Computed values

bare InP(110) surface, etch step *In + *PH2 + HBr(g) → *In-Br + PH3(g) (HBr turning PH2 into PH3; once the site has reacted with 2 HBr), 1.47 nm² cell; transition-state theory on HSE06-D3(BJ)//r²SCAN+rVV10 (remark: not checked against measurements; a lower path may exist; the reference surface relaxed to a lower form); log10 r (r in s⁻¹ per free site) from the gas phase at 1 Torr, 600 °C: 4.4; log10 of the kinetic constant in s⁻¹ for the adsorbed molecule passing over the barrier at 25 °C: 10.0; log10 of the kinetic constant in s⁻¹ for the adsorbed molecule passing over the barrier at 250 °C: 11.1; log10 of the kinetic constant in s⁻¹ for the adsorbed molecule passing over the barrier at 600 °C: 11.7